formula & symmetry & theory & result \\
\hline
InSr$_3$ & P4/mmm, tetragonal & r²SCAN & resistivity times mean free path along worst axis 26.5 ×10⁻¹⁶ Ω m²; spin polarisation of current 7 % \\
WNi12Ge3 & P4/mmm & r²SCAN & mean Bader charge (W) 0.85 e; mean Bader charge (Ni) -0.11 e; mean Bader charge (Ge) 0.18 e \\
PbCsBrF$_2$ & Cmcm, orthorhombic & r²SCAN & electrons per atom (filled shells, Cs 5p) 6.0; band centre from the valence band top (filled shells, Cs 5p) -6.23 eV; electrons per atom (filled shells, Pb 6s) 1.8; band centre from the valence band top (filled shells, Pb 6s) -5.54 eV; electrons per atom (filled shells, Pb 6p) 0.8; band centre from the valence band top (filled shells, Pb 6p) -3.06 eV \\
HgSrGeSe$_4$ & Ama2, orthorhombic & r²SCAN+rVV10 & band centre from the valence band top (filled shells, Se 4p) -2.19 eV \\
CrTiSi & P4/nmm, tetragonal & r²SCAN & volume 14.4 Å³ per atom \\
BaTl$_2$Se$_2$ & R-3m, rhombohedral & r²SCAN+SOC & valence spin splitting 0.00 meV; valence spin splitting coefficient α 0.00 eV Å; conduction spin splitting 0.00 meV; conduction spin splitting coefficient α 0.00 eV Å \\
Zr2TiIn2 & C2/m & r²SCAN & quadrupole coupling size (Ti) 22.0 MHz; highest NQR line (Ti) 4.23 MHz; field gradient Vzz (In) -11.2 ×10²¹ V/m²; field gradient's asymmetry (In) 0.04; quadrupole coupling size (In) 209 MHz; highest NQR line (In) 34.8 MHz \\
K2ZrSe3 & Cmcm & r²SCAN+SOC & valence spin splitting 0.00 meV; valence spin splitting coefficient α 0.00 eV Å; conduction spin splitting 0.00 meV; conduction spin splitting coefficient α 0.00 eV Å \\
SnTi$_4$MgC$_2$ & P-6m2, hexagonal & r²SCAN & width of hyperbolic range 0.00 eV; mean interband ε2 from 800 to 2500 nm 34 \\
CuPd$_2$Mg$_8$ & C2/m, monoclinic & r²SCAN & nearest neighbours (Mg–Cu) 2.67 Å; nearest neighbours (Mg–Pd) 2.67 Å \\
Zn$_4$Au$_3$Cu$_2$ & Immm, orthorhombic & r²SCAN & nearest neighbours (Cu–Zn) 2.44 Å; nearest neighbours (Au–Zn) 2.68 Å; nearest neighbours (Cu–Au) 2.73 Å \\
AuV$_3$C & Pm-3m, cubic & r²SCAN & unscreened plasma energy of free electrons 1.67 eV; lowest plasmon 11.18 eV; sunlight absorbed by an opaque piece 44 %; daylight through a 10 nm film 19 %; mean interband ε2 from 800 to 2500 nm 39 \\
Y6O5F8 & P21/c & r²SCAN & electron density of states mass 1.6 m_e; effective density of conduction states at 300 K 5e+19 per cm³; distance to the next conduction band 0.00 eV; hole mass 2.2 m_e; hole density of states mass 4.0 m_e; effective density of valence states at 300 K 2e+20 per cm³ \\
Bi$_2$SnPd$_8$ & C2/m, monoclinic & r²SCAN & unscreened plasma energy of free electrons 4.65 eV; least unscreened plasma energy over polarisations 3.98 eV; plasmonic quality −ε1/ε2 at 633 nm 0.37; sunlight absorbed by an opaque piece 36 %; daylight through a 10 nm film 25 %; width of hyperbolic range 0.00 eV \\
SnBiAcO$_6$ & P-31c, trigonal & r²SCAN & electron mass (in the ab plane) 0.46 m_e; electron mass (along c) 0.59 m_e \\
Fe2OF3 & Imma & r²SCAN+U & hole mass (along a) 3.3 m_e \\
Al$_7$Mg$_2$ & P-31m, trigonal & r²SCAN & interband ε2 (3 eV) 7.2; interband ε2 (5 eV) 1.3 \\
ReK$_2$Br$_2$Cl$_4$ & C2/m, monoclinic & r²SCAN+rVV10 & electrons per atom (filled shells, K 3p) 6.0; band centre from the valence band top (filled shells, K 3p) -12.76 eV; electrons per atom (filled shells, Re 5d) 5.0; band centre from the valence band top (filled shells, Re 5d) -3.01 eV; electrons per atom (filled shells, Br 4p) 5.4; band centre from the valence band top (filled shells, Br 4p) -2.30 eV \\
UAl3C3 & P63/mmc & r²SCAN & shear modulus 132 GPa; Young's modulus 314 GPa; Poisson ratio 0.19; density 6.73 g/cm³; hydrostatic bulk modulus 170 GPa; universal anisotropy index 0.02 \\
Au$_2$PdTe$_6$ & P-31m, trigonal & r²SCAN+rVV10 & mean Bader charge (Pd) -0.15 e; mean Bader charge (Au) -0.29 e; mean Bader charge (Te) 0.12 e \\
InTl$_2$NaI$_6$ & R3, rhombohedral & r²SCAN+rVV10 & electrons per atom (filled shells, Tl 6s) 2.0; band centre from the valence band top (filled shells, Tl 6s) -3.82 eV; electrons per atom (filled shells, Tl 6p) 0.9; electrons per atom (filled shells, In 5s) 1.0; band centre from the valence band top (filled shells, In 5s) -5.69 eV; electrons per atom (filled shells, In 5p) 1.7 \\
Co$_2$Ti$_2$Y & I4/mmm, tetragonal & r²SCAN & shear modulus 40.3 GPa; Young's modulus 110 GPa; Poisson ratio 0.36; density 6.00 g/cm³; hydrostatic bulk modulus 129 GPa; universal anisotropy index 0.66 \\
C$_4$H$_5$CoN$_9$ & P2$_1$/c, monoclinic & r²SCAN+rVV10 & shear modulus 11.1 GPa; Young's modulus 29.4 GPa; Poisson ratio 0.32; density 2.03 g/cm³; hydrostatic bulk modulus 24.5 GPa; universal anisotropy index 2.4 \\
Ag4MnCl7 & P1 & r²SCAN+U & mean Bader basin volume (Ag) 19.0 Å³; mean Bader basin volume (Mn) 11.3 Å³; mean Bader basin volume (Cl) 25.6 Å³ \\